1. Sc2Al (P63/mmc): DFT-r2SCAN avg. Bader charge (Sc) 1.20 e, avg. Bader charge (Al) -2.41 e
2. Li2Fe(CO3)2 (P21/c, no. 14): r2SCAN+U electron DOS mass mde 31 m_e, CB effective density of states at room temperature 4.3e+21 cm⁻³, E(next same-spin CB) − E(lowest CB) 0.36 eV, effective mass of a hole (m*h) 21 m_e, mdh* 16 m_e, effective density of states for holes at room temperature 1.6e+21 cm⁻³